DFT results

H6RhSc (R-3m) by r²SCAN -> volume 7 Å³ per atom
C3In2 (C2/m) by optPBE-vdW -> lowest optical phonon at the zone centre (negative if imaginary) -60.46 cm⁻¹
Al2CaCu4 (I4/mmm) by r²SCAN -> density of states within about 0.2 eV of the Fermi level 0.311 states/eV per atom
CdHg5Te6 (P3m1), -0.8% [0001] uniaxial strain by HSE06 -> volume 35 Å³ per atom
AgHf5 (P4/mmm) by MACE-MPA-0 (machine-learned potential) -> elastic constant C44 59.36 GPa, Poisson's ratio (Hill average) 0.342, longitudinal speed of sound in a polycrystal 3.588 km/s, transverse speed of sound in a polycrystal 1.760 km/s, elastic Debye temperature 211.9 K
BeCdSSe (Pmc21) by GGA-PBEsol -> hole mass (harmonic mean over directions) 0.422 m_e, shear modulus (Hill average) 28.53 GPa, Young's modulus (Hill average) 75.23 GPa, Poisson's ratio (Hill average) 0.318, longitudinal speed of sound in a polycrystal 4.748 km/s
Cd2Zn2S3Te (R3m), -2% biaxial strain in the (0001) plane by LDA -> volume 23 Å³ per atom
Pb3S2Se2Sn (C2/m) by PET-OMat-S (machine-learned potential) -> energy of formation -0.5 eV per atom
Ga2MgTe4 (P-42m) by PBEsol+D3 (remark: without LO-TO splitting) -> top optical phonon 294 cm⁻¹
BrCsF2Sn (Cm), +1.5% [010] uniaxial strain by HSE06 -> calculated band gap 3.8 eV
SrCaCdGa (F-43m) by GGA-PBEsol -> elastic constant C44 30.48 GPa, Drude plasma energy (mean over directions) 4.978 eV, resistivity times mean free path, ρλ (mean over directions) 13.38 10⁻¹⁶ Ω m², Poisson's ratio (Hill average) 0.255, longitudinal speed of sound in a polycrystal 3.639 km/s, transverse speed of sound in a polycrystal 2.088 km/s
Ag3CsSe2 (P-3m1) by r²SCAN -> lowest optical phonon at the zone centre (negative if imaginary) 45.53 cm⁻¹, mean lattice thermal conductivity at 300 K 0.627 W/(m K), lattice thermal conductivity across the c axis at 300 K 0.772 W/(m K), lattice thermal conductivity along the c axis at 300 K 0.336 W/(m K), mean lattice thermal conductivity at 300 K with a single isotope of each element 0.628 W/(m K)
Y4PAsBi2 (P2/m), on the lattice of Sc4PAsBi2 by PET-OMat-S (machine-learned potential) -> lowest optical phonon at the zone centre (negative if imaginary) 70.53 cm⁻¹
In2Ga2AlN5 (R3m) by PET-OMat-S (machine-learned potential) -> shear modulus (Hill average) 80.76 GPa, Young's modulus (Hill average) 204.4 GPa, elastic constant C11 264.8 GPa, elastic constant C12 84.99 GPa, elastic constant C13 71.98 GPa, elastic constant C33 324.9 GPa
MoNbTiZn (P4mm) by PET-OMat-S (machine-learned potential) (remark: without LO-TO splitting) -> top optical phonon 258 cm⁻¹
Be4CN8Si3 (C2) by EV93 -> mean electronic relative permittivity 4.438, long-wavelength refractive index (mean over directions) 2.107
As2OSSe (P1), ε_biax = -2.4% in the (010) plane by TASK -> calculated band gap 1.4 eV
Al4BiSb3 (I4mm) by r2SCAN+D3(BJ) -> bulk modulus 24 GPa
BeBrCl2Cs (Cc), +2.4% [100] uniaxial strain, lateral dimensions fixed by HSE06 -> calculated smallest direct gap 6.395 eV
Al3Ir (Pm-3n) by HSE06 -> calculated band gap 0.0 eV
N2PSnZr4 (P-6m2) by GGA-PBEsol -> density of states within about 0.2 eV of the Fermi level 0.340 states/eV per atom, shear modulus (Hill average) 96.76 GPa, Young's modulus (Hill average) 244.0 GPa, elastic constant C11 270.6 GPa, elastic constant C12 107.8 GPa, elastic constant C13 118.3 GPa
Cu5Ag (F-43m) by WC -> density of states within about 0.2 eV of the Fermi level 0.328 states/eV per atom
Ca2Ge2Se3Te (Pm) by GGA-PBEsol -> energy of formation -1.0 eV per atom
CaGeN (P4/nmm), +3% [001] uniaxial strain, lateral dimensions fixed by r²SCAN -> density of states within about 0.2 eV of the Fermi level 0.168 states/eV per atom, energy relative to the unstrained cell 11.65 meV/atom, uniaxial stress, positive in tension 7.373 GPa